First-principles data

| Compound | Space group | Functional | Remark | Energy of mixing from MgO and MgS in the Fm-3m structure [meV/atom] |
|---|---|---|---|---|
| Mg2SO | P4/mmm, tetragonal | GGA-PBEsol | doubtful: it includes the strain energy of another functional's geometry | 368.8 |